Simulation summary

GaAlPSb in Pmm2; HSE (remark: doubtful: the step to a band edge, which was taken from another method's bands, may not hold here); calculated band-gap energy: 0.91 eV
titanium dioxide (anatase), ε_[110] = +1%, uniaxial; r²SCAN; calculated band-gap energy: 2.48 eV; vs observed: unstrained TiO2 (anatase, I41/amd): band gap = 3.2 eV
Nb6WC2O5 in P3m1, in the Nb6WC2N5 lattice; GGA-PBEsol; calculated band-gap energy: 0.00 eV
LiHS in Pmc21; HSE06@PBE; calculated band-gap energy: 4.55 eV
CdSiPSb in R3m; RPBE; calculated band-gap energy: 0.00 eV
body-centered cubic molybdenum, at p = 6 GPa; GGA-PBEsol; calculated band-gap energy: 0.00 eV; vs observed: Mo (Im-3m) at ambient pressure: band gap = 0 eV (a metal, no gap)
InB2N3 in C2/m; HSEsol; calculated band-gap energy: 1.15 eV
orthorhombic GeS in Pnma, +2.4% biaxial strain in the (100) plane; HSE06@PBE; calculated band-gap energy: 2.01 eV; vs observed: unstrained GeS (Pnma): band gap = 1.65 eV
WS2 in P63/mmc; PBE0; calculated band-gap energy: 2.14 eV; vs observed: band gap = 1.35 eV (indirect)
SnGeSiSe6 in Cc; HSE06@PBE; calculated band-gap energy: 2.05 eV
ordered InP0.5As0.5 in P-4m2; HSE; calculated band-gap energy: 0.92 eV
ordered InP0.25As0.75 in Cm; HSE06+D3(BJ); calculated band-gap energy: 0.38 eV
PtPdSe4 in P2_1/c, (010)-plane biaxial strain: -2%; GGA-PBEsol; calculated band-gap energy: 0.00 eV
ordered Mg0.5Zn0.5Te in P3m1, (11-20)-plane biaxial strain: +3%; GGA-PBE; calculated band-gap energy: 1.09 eV
Mo3Al5 in P4/mmm, [110], [001] shear strain component = +1.5%; GGA-PBEsol; calculated band-gap energy: 0.00 eV
Zn3S2Se in P3m1, at p = 3 GPa; GGA-PBEsol; calculated band-gap energy: 1.63 eV
ordered Si0.5Ge0.25Sn0.25 in R3m, under uniaxial strain of +2.4% in the [1-100] direction, other dimensions fixed; LDA (VWN); calculated band-gap energy: 0.00 eV
Pb3STe2 in I4/mmm, ε_[001] = +1.2%, uniaxial; HSE06@PBE; calculated band-gap energy: 0.42 eV
AlTiTaO6 in P4_2nm; HSE; calculated band-gap energy: 3.54 eV
BaSrZr2O6 in Fm-3m, +1.6% equibiaxial strain in (111), other strain components zero; HSE06@PBE; calculated band-gap energy: 4.97 eV
corundum-type gallium oxide, ε_[0001] = -2%, uniaxial; DFT-LDA; calculated band-gap energy: 2.66 eV; vs observed: unstrained Ga2O3 (α, corundum, R-3c): band gap = 5.1 eV
GaSi2VO8 in I-4m2; RPBE; calculated band-gap energy: 1.16 eV
LiSe2O2Cl in Imm2, on the lattice of LiS2O2Cl; HSE06@PBE; calculated band-gap energy: 1.63 eV
LuGaN2 in R-3m; optB88-vdW; calculated band-gap energy: 1.54 eV